DFT results

r2SCAN meta-GGA run on hexagonal Ta2AlC (P6_3/mmc), La diffusing by the vacancy mechanism, on the Al sublattice, in a pair with one Al vacancy (remark: in the lowest pair an atom of Ta has filled the Al vacancy and left its own site empty) finished: magnetic moment of La (in the lowest state) = 0 μB, relaxation volume (in the lowest state) = 12.7 Å³, shortest La-C distance (in the lowest state) = 2.71 Å, shortest La-Ta distance (in the lowest state) = 2.80 Å, shortest La-Al distance (in the lowest state) = 2.98 Å